- PdNiCu4, (110) film, about 9 Å thick, with Ag for the outermost Cu: PBEsol calculated E_g 0.00 eV
- ordered Mg₀.₅Zn₀.₅Hf₂ [P4/mmm], (101) surface, 12.2 Å thick: vdW-DF-cx calculated E_g 0.00 eV
- ordered RbCl₀.₈I₀.₂ [C2/m]: HSE12 calculated E_g 5.30 eV
- AgCuAl4 [P3m1], (11-20) surface, 7.1 Å film: HISS calculated E_g 0.00 eV
- Ba4SrAu5 [P4/mmm], (110) surface, 11.0 Å film: HSE06 calculated E_g 0.00 eV
- YbAu₃ [Pmmn], (100) surface, 7.4 Å thick: HSE06 calculated E_g 0.00 eV
- CaAgAsO4 [I-4], (100) surface, 13.9 Å film: PBEsol calculated E_g 1.60 eV
- Ta₃In [Pm3̄n]: PBEsol calculated E_g 0.00 eV